Calculated properties

formula  space group  system  theory  remark  result
β-trisilicon tetranitride  -  O-H pair (O_N–H_i), N site surrounded by 3 Si atoms averaging 1.73 Å away, m_tot(q = +2) = 0 μB, m_tot(q = +1) = 1 μB  HSE  one charge is never the lowest (negative U); the pair isn't bound at some charges  mass-weighted displacement ΔQ between the charge states (+2/+1) 3.17 amu^½ Å; largest displacement of an atom between the charge states (+2/+1) 0.51 Å
gallium(III) antimonide (GaSb)  -  vacant Ga site (Va_Ga), spin-polarized, total moment 1 μB at charge state -2 and 0 μB at charge state -3  HISS  -  mass-weighted displacement ΔQ between the charge states (-2/-3) 3.41 amu^½ Å; largest displacement of an atom between the charge states (-2/-3) 0.19 Å
gallium(III) arsenide (GaAs)  -  Ta interstitial (Ta_i), spin-polarized, total moment 2 μB at charge state +1 and 1 μB at charge state 0  r²SCAN  one charge would lose its carrier to a band  mass-weighted displacement ΔQ between the charge states (+1/0) 3.41 amu^½ Å; largest displacement of an atom between the charge states (+1/0) 0.15 Å
interstitial H near the interface of SiO2 on GaN(1-100)  -  3.3 Å into the amorphous SiO2 from interface 1, bonded to 1 O at charge +1, bonded to 1 Si at charge -1  HSE  one site in one model; one charge is only metastable; its depth differs with its charge; this method missed its lab check; includes rebonding  mass-weighted displacement ΔQ between the charge states (+1/-1) 8.6 amu^½ Å
wurtzite GaN  P63mc  S on N's site next to a vacancy of Ga, net spin 2 μB at charge 0 and 1 μB at charge -1  HSE  -  mass-weighted displacement ΔQ between the charge states (0/-1) 1.63 amu^½ Å; largest displacement of an atom between the charge states (0/-1) 0.10 Å
4H-carborundum  -  Mg-Si pair (Mg_Si–Si_C), C(k) and Si(k) sites, spin moment 2 μB in the +2 charge state and 1 μB in the +1 charge state, with the +1 state in a metastable geometry  r²SCAN  one charge is never the lowest (negative U); it has rearranged away from the named sites  mass-weighted displacement ΔQ between the charge states (+2/+1) 1.00 amu^½ Å; largest displacement of an atom between the charge states (+2/+1) 0.09 Å
A-type lanthanum(III) oxide  -  substitutional Ni on the La site (Ni_La), total magnetization (μB): 2 for q = -1, 1 for q = -2, metastable minimum for q = -1  HISS  it has rearranged away from the named sites  mass-weighted displacement ΔQ between the charge states (-1/-2) 3.41 amu^½ Å; largest displacement of an atom between the charge states (-1/-2) 0.30 Å
diamond-cubic Ge  Fd-3m  Al on Ge's site next to In on Ge's site, net spin 1 μB at charge -1 and 0 μB at charge -2  HISS  the pair isn't bound at some charges  mass-weighted displacement ΔQ between the charge states (-1/-2) 2.32 amu^½ Å; largest displacement of an atom between the charge states (-1/-2) 0.12 Å
monoclinic hafnium dioxide  #14  Ti-N pair (Ti_Hf–N_i), total magnetization (μB): 0 for q = +3, 1 for q = +2, metastable minimum for q = +2  HSE  it has rearranged away from the named sites  mass-weighted displacement ΔQ between the charge states (+3/+2) 1.94 amu^½ Å; largest displacement of an atom between the charge states (+3/+2) 0.14 Å
beta-gallia  -  substitutional P on the O site (P_O), O site, CN = 3 (Ga), d_avg = 1.91 Å, M = 1 μB (q = +2), 0 μB (q = +1), metastable at q = +1  HISS  one charge is never the lowest (negative U)  mass-weighted displacement ΔQ between the charge states (+2/+1) 3.30 amu^½ Å; largest displacement of an atom between the charge states (+2/+1) 0.21 Å
aluminum on the zirconium site near the interface of a-ZrO2 on a-Al2O3  -  distance to interface 1 = 4.7 Å, in a-ZrO2, O coordination number 6  HSE  one site in one model; involves a charge at which the stack's own anions bond to each other; not converged with the cell's size; this method missed its lab check; includes rebonding  mass-weighted displacement ΔQ between the charge states (+1/-1) 14.3 amu^½ Å
zircon-type ZrSiO4  -  substitutional N on the O site (N_O), total magnetization (μB): 0 for q = +5, 1 for q = +4, metastable minimum for q = +4  HISS  it has rearranged away from the named sites; the same atoms are lower as another defect; an unsure charge correction  mass-weighted displacement ΔQ between the charge states (+5/+4) 9.65 amu^½ Å; largest displacement of an atom between the charge states (+5/+4) 1.32 Å
aluminium nitride (AlN)  -  substitutional Pd on the Al site (Pd_Al), spin-polarized, total moment 2 μB at charge state -1 and 1 μB at charge state -2  r²SCAN  -  mass-weighted displacement ΔQ between the charge states (-1/-2) 1.96 amu^½ Å; largest displacement of an atom between the charge states (-1/-2) 0.17 Å
alpha-quartz silicon dioxide  #154  Al-Ge pair (Al_Si–Ge_Si), spin-polarized, total moment 1 μB at charge state 0 and 0 μB at charge state -1  r²SCAN  -  mass-weighted displacement ΔQ between the charge states (0/-1) 1.32 amu^½ Å; largest displacement of an atom between the charge states (0/-1) 0.07 Å
zinc-blende ZnS  F-43m  vacancy of S, net spin 0 μB at charge +2 and 1 μB at charge +1  HISS  one charge is never the lowest (negative U)  mass-weighted displacement ΔQ between the charge states (+2/+1) 6.90 amu^½ Å; largest displacement of an atom between the charge states (+2/+1) 0.42 Å
indium gallium zinc oxide (InGaZnO4)  #10  W-O pair (W_In–O_i), cation-ordered structure, In site coordinated by 6 O, average distance 2.19 Å, total magnetic moment 0 μB for q = +1 and 1 μB for q = 0, metastable configuration for q = +1  HSE  -  mass-weighted displacement ΔQ between the charge states (+1/0) 2.44 amu^½ Å; largest displacement of an atom between the charge states (+1/0) 0.13 Å